DFT results

r2SCAN+rVV10 predicts that Ru4Y8N3 [P4/mmm] (wavelength: 633, thickness: 10) has a b* value of 9, a C*ab of 10, a solar absorptance αs (flat surface) of 49 %, a daylight transmittance at a film thickness of 10 nm of 45 %, a width of the spectral range with hyperbolic behavior of 0.31 eV and a reflectivity difference ΔR between polarisations at λ = 633 nm of 4 points.
PBEsol gives MgHf2N3 [R3m] (wavelength: 633, thickness: 10) a b* value of 6, a C*ab of 10, a solar absorptance αs (flat surface) of 58 %, a daylight transmittance at a film thickness of 10 nm of 41 %, a width of the spectral range with hyperbolic behavior of 1.11 eV and a reflectivity difference ΔR between polarisations at λ = 633 nm of 24 points.
PBEsol gives RhMgSi [Pnma] (wavelength: 633, thickness: 10) a b* value of 6, a C*ab of 8, a solar absorptance αs (flat surface) of 43 %, a daylight transmittance at a film thickness of 10 nm of 32 %, a width of the spectral range with hyperbolic behavior of 0.00 eV and a reflectivity difference ΔR between polarisations at λ = 633 nm of 16 points.
PBEsol predicts that In2CaTe [I4/mmm] (wavelength: 633, thickness: 10) has a b* value of 3, a C*ab of 4, a solar absorptance αs (flat surface) of 33 %, a daylight transmittance at a film thickness of 10 nm of 21 %, a width of the spectral range with hyperbolic behavior of 0.00 eV and a reflectivity difference ΔR between polarisations at λ = 633 nm of 3 points.